Computed values

formula & method & remark & result \\
\hline
amorphous Si₀.₁₉Sb₀.₁₅Te₀.₆₆ & r2SCAN with HSE06's shift & a learned potential made the glass & n at 1550 nm 3.670 \\
amorphous Sn73Zr27 oxide & r2SCAN with HSE06's shift & a learned potential made the glass & theoretical Tauc gap energy ET 3.15 eV; n at 633 nm 2.051 \\
amorphous Hf₀.₈₅Si₀.₁₅O₂ & r2SCAN+rVV10 & a learned potential made the glass & mass density (ρ) 8.204 g cm⁻³; elastic modulus 125 GPa; mean number of nearest neighbours around a cation 5.90; bond length (mean) 2.053 Å; per-atom formation energy -3.60 eV per atom \\
amorphous Ge30Se40S30 & r2SCAN & a learned potential made the glass & zero-frequency dielectric constant 6.59 \\